First-principles data

cubic Ti4SnTe8 [F-43m, no. 216] by PBEsol (remark: without LO-TO splitting) -> highest zone-center phonon frequency 267 cm-1
triclinic YPSe4 [P-1, no. 2] by rVV10 (remark: without LO-TO splitting) -> highest zone-center phonon frequency 430 cm-1
tetragonal InGa4Sb5 [I-4, no. 82] by PBEsol (remark: without LO-TO splitting) -> highest zone-center phonon frequency 214 cm-1
Cr4AlTe8 [F-43m] by PBEsol (remark: without LO-TO splitting) -> highest zone-center phonon frequency 299 cm-1